DFT results

A two-dimensional crystal of indium monotelluride was studied in HSE, where its theoretical lowest direct bandgap equals 2.268 eV.